DFT results

| Compound | Symmetry | Theory | Result | expt. |
|---|---|---|---|---|
| monoclinic MnO5SiV | Cc, no. 9 | r2SCAN+U | density 4.14 g/cm³; energy above competing phases 22 meV/atom | - |
| orthorhombic C3Cl4S2 | Cmcm, no. 63 | r2SCAN+rVV10 | density 2.02 g/cm³; energy above competing phases 141 meV/atom; cohesive energy 3.90 eV/atom | - |
| pyrochlore Ce2La2O7 | - | HSE06 hybrid DFT | calculated band gap 4.01 eV | - |
| LaFeReO6 | C2/c | r2SCAN meta-GGA | largest atomic moment 3.73 μB; magnetisation 0.40 T; size of the spin polarisation at Fermi level 100 %; lead of parallel spins over the best other order 39.5 meV per magnetic atom | - |
| α-Bi2Mg3 | P-3m1, no. 164 | r2SCAN meta-GGA | density 5.87 g/cm³; energy above competing phases 10 meV/atom; cohesive energy 2.25 eV/atom | density = 5.945 g/cm³ (298 K) |
| rhombohedral Al2MgS4 | R-3m, no. 166 | DFT (PBE) | density 2.17 g/cm³; energy above competing phases 29 meV/atom; cohesive energy 4.12 eV/atom | - |
| cubic CsSrCl3 | Pm-3m | HSE06 hybrid DFT | energy of formation -2.46 eV per atom | - |
| tetragonal CeHN | P4/nmm, no. 129 | r2SCAN meta-GGA | volume 14.3 Å³ per atom | - |